Calculated properties

| Crystal | Symmetry | System | Method | avg. distance from Br to its 3 NNs [Å] | avg. distance from Cl to its 3 NNs [Å] |
|---|---|---|---|---|---|
| LaBrClI | Pm | 1/1 superlattice | DFT-HSE06 | 3.100 | 2.997 |